PBEsol run on ordered Ti4Mo0.5W0.5Co3 [I4/mmm] finished: electronic density of states near the Fermi level (within about 0.4 eV) = 1.007 states/eV per atom
HSE06 run on NbGe2 [Pnma] finished: electronic density of states near the Fermi level (within about 0.4 eV) = 0.428 states/eV per atom
HSE06 run on UPd2Si2 [I4/mmm], +1.2% biaxial strain in the (001) plane finished: electronic density of states near the Fermi level (within about 0.4 eV) = 0.581 states/eV per atom
PBEsol run on Ca2In [Pnma] finished: electronic density of states near the Fermi level (within about 0.4 eV) = 0.795 states/eV per atom
r²SCAN run on Pd8Pb2Bi [C2/m] finished: electronic density of states near the Fermi level (within about 0.4 eV) = 0.470 states/eV per atom
PBEsol run on CrPd6In [P4/mmm], +1.5% uniaxial strain along [100] finished: electronic density of states near the Fermi level (within about 0.4 eV) = 0.913 states/eV per atom, max. atomic spin moment ms = 2.773 μB, energy difference ΔE with respect to the unstrained lattice = 0.954 meV per atom, longitudinal stress in uniaxial tension (+) or compression (−) = 1.456 GPa
TM run on Zr3VSi4C8 [P1] finished: electronic density of states near the Fermi level (within about 0.4 eV) = 0.212 states/eV per atom
PBEsol+SOC run on CsUZrTe5 [Pmma], shear strain of +2.25% between the [001] and [010] directions finished: electronic density of states near the Fermi level (within about 0.4 eV) = 0.832 states/eV per atom, max. atomic spin moment ms = 1.439 μB, maximum on-site orbital magnetic moment (absolute value) = 2.140 μB
WC run on Ga3Al5N7P [P3m1] finished: electronic density of states near the Fermi level (within about 0.4 eV) = 0.062 states/eV per atom
MS1 run on Hf3Zr2MnGaSb2 [Amm2], alternating spin-up and spin-down (100) planes finished: electronic density of states near the Fermi level (within about 0.4 eV) = 0.608 states/eV per atom, max. atomic spin moment ms = 3.983 μB
rev-vdW-DF2 run on Sn2Pt3S5Se5 [P3m1], at a pressure of 4 GPa finished: electronic density of states near the Fermi level (within about 0.4 eV) = 0.204 states/eV per atom
HSE06 run on HfMo3V2N6 [P3m1] finished: electronic density of states near the Fermi level (within about 0.4 eV) = 0.282 states/eV per atom